{"compound": "oxygen-vacancy–hydrogen complex near the interface of an amorphous HfO₂ film on amorphous SiO₂", "system": "z = 0.3 Å into amorphous HfO₂, with z = 0 at interface 1", "method": "r²SCAN", "remark": "one site in one model; a lower structure may be missing; the passivant doesn't stay bonded at the defect; includes a wider rearrangement of the stack; not checked against measurements", "Eb(H) referenced to H interstitial 4.0 Å inside a-SiO₂, bound > 0, EF = EV of a-HfO₂ [eV]": 0.58}